DFT results

Task: estimate the r²SCAN molecular dynamics result for a primary B recoil in boron nitride (BN) (hexagonal BN structure, atom with 3 N neighbours, 192 atoms at 0 K, lattice from r2SCAN+rVV10, recoil direction [1 -0.49 -0.51 -0.02] (31° from a bond), passing 0.1 Å from the B atom 2.5 Å along the path) (remark: not checked against measurements).
Answer: threshold displacement energy (for any lasting damage) 64.5 eV and threshold displacement energy (for a Frenkel pair, not necessarily of the struck atom) 64.5 eV